CaBaAs (space group I4/mmm); DFT-PBEsol; cell volume per atom: 31 Å³/atom